Calculated properties

According to r2SCAN+D3(BJ), a 2D slab of Sb₂STe₂ [R3m] (N = 2 layers) (remark: doubtful) has a conduction band minimum below the vacuum level of 5.35 eV.

At the DFT (PBEsol) level, the (11-20) surface of Al2NP [R3m] (8.6 Å film) shows a conduction band minimum below the vacuum level of 4.37 eV.

At the DFT-LDA level, the (10-11) surface of R8 Si [R-3] (15.1 Å film, hydrogen-capped) shows a conduction band minimum below the vacuum level of 4.02 eV.

According to DFT-LDA, a Cd₂SSe(100) slab [Pmn2₁] (d_slab = 6.2 Å) has a conduction band minimum below the vacuum level of 4.32 eV.

At the DFT (r2SCAN) level, a zinc-blende magnesium selenide(110) slab (d_slab = 16.8 Å) shows a conduction band minimum below the vacuum level of 3.15 eV.

At the PBE+D3 level, a slab model of the (001) surface of silver monochloride (ca. 11 Å thick, outermost silver exchanged for lithium) shows a conduction band minimum below the vacuum level of 3.40 eV.

According to DFT (PBE), a Cs₄RbF₅(010) slab [C2/m] (d_slab = 6.4 Å) has a conduction band minimum below the vacuum level of 1.05 eV.

According to DFT (r2SCAN), a sheet of PbS has a conduction band minimum below the vacuum level of 2.53 eV.